First-principles data

| Formula | Symmetry | Functional | Mean interband ε2 from 800 to 2500 nm |
|---|---|---|---|
| Pd4Cu2Ag3 | C2/m | DFT (r2SCAN) | 26 |